orthorhombic La<sub>2</sub>TlSbO<sub>7</sub> in Imma
functional: r2SCAN
electron effective mass m*: 0.41 m_e